Simulation summary

| crystal | symmetry | case | theory | remark | common logarithm of the vacancy content per matrix atom that puts half of the I in I–vacancy complexes at 100 °C | common logarithm of the vacancy content per matrix atom that puts half of the I in I–vacancy complexes at 400 °C | common logarithm of the vacancy content per matrix atom that puts half of the I in I–vacancy complexes at 800 °C |
|---|---|---|---|---|---|---|---|
| Ni3Si | Pm-3m | I at a vacancy trap on the Si sublattice | r2SCAN | not checked against measurements; the lowest interstitial has a host atom off its site, which may take a high barrier to reach; the whole cell distorts with the interstitial, so it may depend much on the cell's size; the small cell strains the interstitial, raising its energy | -92.8 | -50.8 | -31.3 |